First-principles data

r2SCAN gives the NiGa7Si8O28(10-1) surface in P1 (remark: may be polar) an E_surf of 1.0 J/m2. r2SCAN predicts that CuTl2As in Cmcm has a formation energy of 0.0 eV atom⁻¹. HSE06 gives ScP5 in P21/m a computed smallest direct gap of 1.12 eV. r2SCAN predicts that the ZrTaN3(111) surface in Ibca has a valence band maximum below the vacuum level of 5.5 eV. r²SCAN+U gives CrO in Pmmn a formation energy of -1.7 eV atom⁻¹. PBEsol predicts that TaMn in Pm-3m has a formation energy of -0.2 eV atom⁻¹. the study of adsorption in HSE06+D4 (starting from r²SCAN's structures) gives the MgZn2O3(010) surface in Imm2 a ΔE_ads(CO) at the HSE06-D4 level of -0.48 eV. r2SCAN predicts that Pr2Ti3O8Cl2 in Pbcn has a shear modulus μ of 49 GPa and a Young's modulus E of 125 GPa.